1. fluorinated alpha-Al₂O₃(0001), 15.3 F/nm², reaction AlCl* + F* + HCl(g) → AlCl2* + HF(g) at a top Al atom (originally bonded to 3 O and 3 F), surface area of 1.37 nm² per cell: HSE06-D3(BJ)//r²SCAN+rVV10 (remark: not checked against measurements; a state may be metastable) reaction energy of the ligand's uptake 1.12 eV